Formula  Case  Theory  Remark  Bader net atomic charge of the reacting Cu at the saddle point [e]  Bader net atomic charge of the reacting Hf at the saddle point [e]  Bader net atomic charge of the reacting Cl at the saddle point [e]
bare (111) face of copper  reaction HfCl4 → HfCl3* + Cl* at a full inhibitor layer of p-toluidine (bound by toluidine → C7H8N* + ½ H2; 4.0 per nm²), slab cell with a surface area of 1.48 nm²  r2SCAN+rVV10  the inhibitors move aside, over an unknown barrier  0.11  2.33  -0.60